Calculated properties

When the •Ga≡N3 defect near the interface of SiO2 on polar-face GaN (0.7 Å into the GaN from interface 1, the Ga face, (0001), of GaN against SiO2, total charge 0, reaction: among the atoms of Ga-H + NH3, a step that breaks Ga-H and N-H and forms Ga-N and H-H) is calculated with HISS (remark: one path at one site in one model; a more direct path may be much lower; not checked against measurements), the relative energy of the transition structure (zero: neutral passivated defect alone + gaseous NH3) is 0.19 eV.